{"compound": "4H-carborundum", "system": "point defect Cr_i, in the lowest-energy configuration along its migration path", "method": "DFT-r2SCAN", "remark": "not checked against measurements", "relaxation volume ΔV_rel of the +1 charge state, Fermi energy at the valence band edge [Å3]": 8.2, "relaxation volume in charge state +1 with the Fermi level at the conduction band minimum [Å3]": 8.6}